DFT results

According to DFT-PBEsol, InGa$_4$PAs$_4$ [Imm2] has a bulk elastic modulus of 69 GPa.